DFT results

formula  space group  case  functional  remark  formation enthalpy [eV]
NbTe5  Cmcm  Nb_i^0, Nb-rich limit, 36-atom supercell  SevenNet-l3i5 (machine-learned potential)  doubtful: it includes the strain energy of another functional's geometry  1.16